{"formula": "Si4 Ta1 W1", "sg": "C2/m", "case": "neutral Si-on-W antisite defect, 36-atom simulation cell, with respect to the elemental phases", "xc": "r2SCAN+SOC", "remark": "doubtful: it includes the strain energy of another functional's geometry", "formation enthalpy [eV]": 4.2}
{"formula": "rhombohedral CsGeBr3", "sg": "R3m", "case": "substitutional Ag on the Ge site, 1/7 substitution", "xc": "GGA-PBEsol", "substitution energy E_sub [eV]": 0.9}
{"formula": "Cl1 N1 Zn2", "sg": "R3m", "case": "ultrathin sheet, 1 ML", "xc": "PBE+D3(BJ)", "cleavage energy E_cl [J m-2]": 0.3}
{"formula": "Ca1 Pb1", "sg": "P4/mmm", "xc": "PET-OMAD-S (machine-learned potential)", "V/N [Å^3/atom]": 29}
{"formula": "Cl1 Na1", "case": "thin film exposing the (001) face, about 14 Å thick, with potassium in place of the outermost sodium", "xc": "HSE06@PBE", "computed smallest direct gap [eV]": 5.858}
{"formula": "Sb2 Sr1 Zn2", "sg": "P-3m1", "case": "neutral Sr-on-Zn antisite defect, 30-atom simulation cell, with respect to the elemental phases", "xc": "PET-OMAD-S (machine-learned potential)", "formation enthalpy [eV]": -0.2}
{"formula": "calcite-type AlBO3", "sg": "R-3c", "case": "Zn substituting for B, 1 in 8", "xc": "GGA-PBE", "lattice parameter a [Å]": 4.573, "lattice parameter c [Å]": 13.91, "mean dopant–neighbour distance over the 3 closest atoms [Å]": 1.798, "relative change in volume per atom [%]": 3.047}
{"formula": "Re1 S6 Se2 W3", "sg": "Cm", "xc": "PBE+D3(BJ)", "remark": "doubtful", "mean density of states in a window of roughly ±0.4 eV centred on E_F [states/eV per atom]": 0.294}
{"formula": "Ge1 Se1 Sn1 Te3", "case": "ultrathin sheet", "xc": "PBE+SOC", "mean density of states in a window of roughly ±0.4 eV centred on E_F [states/eV per atom]": 0.615}
{"formula": "Al1 Ga2 N1 P2", "case": "thin film exposing the (010) face, thickness ≈ 7 Å, indices referred to the ordered cell, As substituted for the outermost P", "xc": "HSE06@PBE", "computed smallest direct gap [eV]": 2.497}
{"formula": "Mo1 S8 W3", "sg": "Cm", "case": "ultrathin sheet, 1 ML", "xc": "PBE+D3(BJ)", "reciprocal of the direction-averaged inverse hole effective mass [m0]": 0.454}
{"formula": "As1 Nb1 P1 Ta1(010) slab", "sg": "Imm2", "case": "3.4 Å thick layer", "xc": "GGA-PBE", "remark": "doubtful: the gap is so narrow that the bands may be crossed or inverted", "computed smallest direct gap [eV]": 0.023}
{"formula": "BaCd2P2", "sg": "P-3m1", "xc": "r²SCAN", "V/N [Å^3/atom]": 26}
{"formula": "moganite (SiO2)", "case": "(001) facet, 10.3 Å thick layer", "xc": "r²SCAN", "electron affinity [eV]": 4.4, "observed": "SiO2 (phase not stated): electron affinity = 0.9 eV"}
{"formula": "Ge4 Si1(100) slab", "sg": "C2/m", "case": "hydrogen-terminated film, 11.5 Å thick", "xc": "HSE06@PBE", "electron affinity [eV]": 3.3}
{"formula": "Ag2Au3Bi", "sg": "R32", "xc": "GGA-PBE", "mean density of states in a window of roughly ±0.4 eV centred on E_F [states/eV per atom]": 0.259, "mixing energy relative to Au5Bi and Ag5Bi in the R32 structure [meV per atom]": -24.76}
{"formula": "As1 Ga2 Sb1(11-20) slab", "sg": "P3m1", "case": "6.3 Å thick layer", "xc": "vdW-DF2", "remark": "doubtful: it includes the strain energy of another functional's geometry", "surface formation energy [J m-2]": 0.4}
{"formula": "F1 La1 Te1(100) slab", "sg": "P4/nmm", "case": "6.4 Å thick layer", "xc": "HSE", "valence band maximum below the vacuum level [eV]": 4.5}
{"formula": "Ge1 Si10 Sn1", "sg": "Pm", "xc": "WC", "computed E_gap [eV]": 0.2}
{"formula": "FeB-type TiSi(010) slab", "case": "9.1 Å thick layer", "xc": "GGA-PBE", "remark": "doubtful: it includes the strain energy of another functional's geometry", "surface formation energy [J m-2]": 1.9}
{"formula": "Ge1 O3 Pt1", "sg": "Cc", "xc": "GGA-PBEsol", "remark": "without LO-TO splitting", "highest phonon wavenumber at q = 0 (without LO–TO splitting) [cm^-1]": 680}
{"formula": "Cu2 Ni1(001) slab", "sg": "Immm", "case": "11.2 Å thick layer", "xc": "GGA-PBEsol", "work function Φ [eV]": 4.7}
{"formula": "Ga1 In3 Se4", "case": "ultrathin sheet", "xc": "r2SCAN+D3(BJ)", "remark": "doubtful", "electron affinity [eV]": 4.4}
{"formula": "TlBiSeTe", "sg": "R3m", "case": "(11-20) surface, 8.7 Å film", "xc": "GGA-PBEsol", "average nearest-neighbor distance ⟨d_NN⟩ [Å]": 2.855, "slab thickness between the outermost nuclei [Å]": 6.635, "shortest interatomic contact [Å]": 2.708}